Computed values

| crystal | space group | case | method | remark | result |
|---|---|---|---|---|---|
| BiNa3O4 | Cmmm, no. 65 | -2.4% biaxial (001) strain at constant perpendicular cell length | PET-OMat-S (machine-learned potential) | - | lowest zone-center optical phonon frequency (negative if imaginary) 85.30 cm^-1 |
| Ru2CaSrO6 | I-42m, no. 121 | - | GGA-PBE | doubtful | largest on-site spin moment 1.333 μ_B |